## TiW2O8 in #164
rev-vdW-DF2 results
enthalpy of formation: -2.5 eV per atom

## CaZrN2 in #166
PET-OMAD-S (machine-learned potential) results
stiffness matrix element C44: 115.8 GPa
νH: 0.191
speed of sound (longitudinal, polycrystalline): 8.094 km/s
transverse wave speed cT in a polycrystalline solid: 5.004 km/s
Debye temperature derived from elastic moduli: 699.1 K

## Ba3SrGe2O6 in #164, -1% biaxial strain parallel to (10-10)
rev-vdW-DF2 results
remark: doubtful
electron effective mass m*: 0.73 m₀

## SrCu2GeSb2 in #164
PBEsol results
softest optical mode frequency at q = 0 (negative if unstable): 53.71 1/cm

## stannite copper zinc silicon sulfide
PBEsol results
median ħω of optical transitions: 5.331 eV

## Ni6Mn5Fe in #12
PBEsol+DMFT results
largest long-lived d-shell local moment in the paramagnetic state: 2.551 Bohr magnetons
largest instantaneous d-electron local moment: 3.020 Bohr magnetons

## InGa4P5 in Cm
MACE-MPA-0 (machine-learned potential) results
enthalpy of formation: -0.4 eV per atom

## As4Te3 in #166
MACE-MPA-0 (machine-learned potential) results
volume: 26 Å3/atom

## Ge6SnSi3C6 in #6, -1% biaxial strain parallel to (001)
r2SCAN0 results
calculated minimum vertical band gap: 1.701 eV

## CdAuF5 in #2, -1.5% biaxial strain parallel to (001)
GW (G0W0@HSE06) results
calculated bandgap energy: 6.7 eV

## LaPtGaO6 in P312
rev-vdW-DF2 results
calculated bandgap energy: 0.0 eV

## HfNb6C2N5 in #44
r2SCAN results
enthalpy of formation: -1.1 eV per atom